Simulation summary

formula & case & theory & remark & 0 K thermochemical limit for the reaction [eV] \\
\hline
gas-phase ion-pair formation e⁻ + Cr(CO)4(NCMe) → Cr(CO)4⁻ + MeCN⁺ + e⁻ & NCMe: acetonitrile & B2GP-PLYP-D3(BJ)//ωB97X-D3(BJ) & not checked against measurements; spin-contaminated & 11.99 \\